- TMS-functionalized SiO₂(101) (α-cristobalite, 2.4 OTMS and 2.4 OH per nm²), band of the Si-O stretch of O bonded to Hf and Si (mixed with the Hf-O stretch of O bonded to Hf and Si; one mode per cell) at the reacting site after the step O-H* + HfCl4 → O-HfCl3* + HCl, 1.6 nm² cell: rev-vdW-DF2 (remark: such values missed their lab check in r2SCAN+rVV10; one of several forms of this termination; the product may have lower forms) harmonic wavenumber 944 cm-1
- freestanding HfO₂ membrane with (1̄11) faces and 6 cation layers, derived from the monoclinic P21/c polymorph, with 2 H2O taken up on each face per 44 Å² cell: one-shot HSE06 on r2SCAN+rVV10 orbitals and geometries (remark: not checked against measurements) energy relative to the bulk monoclinic (P21/c) phase and free H2O at 0 K 51.3 meV per cation